1. ordered Ba₀.₅Sr₀.₂₅Ca₀.₂₅ (F4̄3m), neutral Ba on the Sr site, 32-atom cell, from the pure elements: PBEsol ΔEf 0.04 eV
2. Rh₅TiAs (P4/mmm), neutral As vacancy, 28-atom cell, from the pure elements: PET-OMAD-S (machine-learned potential) ΔEf 3.68 eV
3. AlGaInSb₃ (P3m1), neutral interstitial F atom, 36-atom cell, from the pure elements: r²SCAN+D3(BJ)-ATM ΔEf -3.37 eV
4. TiSi₂C₃ (Cm), neutral native C interstitial, 48-atom cell, from the pure elements: r2SCAN ΔEf 1.88 eV
5. Nb₂YBa₃O₉ (P3̄m1), neutral Nb vacancy, 30-atom cell, from the pure elements: PBEsol ΔEf 12.39 eV
6. Ti2IrPtCu2Al2 (P-4m2), neutral Cu vacancy (site 1 of 2), 32-atom cell, from the pure elements: HSE06 (remark: doubtful: it includes the strain energy of another functional's geometry) ΔEf 0.35 eV
7. Au₂Ca₃Sr₄ (C2/m), neutral interstitial N atom, 27-atom cell, from the pure elements: HSE06 (remark: doubtful: it includes the strain energy of another functional's geometry) ΔEf -1.28 eV
8. InPd₂F₈ (C2/m), neutral F vacancy (site 3 of 3), 33-atom cell, from the pure elements: r²SCAN+SOC (remark: doubtful: it includes the strain energy of another functional's geometry) ΔEf 2.98 eV